Simulation summary

Formula	System	Functional	Remark	Result
a Si dangling bond (backed by two O and one Si) near the interface of SiO2 on Si0.75Ge0.25(110) strained to Si	1.4 Å into the amorphous SiO2 from interface 1, total charge 0, reaction: Si-H + H′2 → Si-H′ + HH′	HSE06 hybrid DFT	one path at one site in one model; this method missed its lab check	energy of the initial state relative to the neutral passivated site alone and H2 in the gas 0.52 eV; energy of the transition state relative to the neutral passivated site alone and H2 in the gas 2.50 eV; energy of the final state relative to the neutral passivated site alone and H2 in the gas 0.09 eV
cubic boron nitride	Hf_B center	r²SCAN with HSE06 band edges	a further charge may be stable; this method missed its lab check	highest stable charge 1 e; lowest stable charge 0.00 e